Calculated properties

[DFT-PBEsol] (010) ordered Si0.5Ge0.5 surface [Imm2, No. 44], 7.9 Å film, hydrogen-capped: z_max − z_min of the non-H nuclei in the slab = 5.850 Å, minimum pair distance r_min (H atoms omitted) = 2.360 Å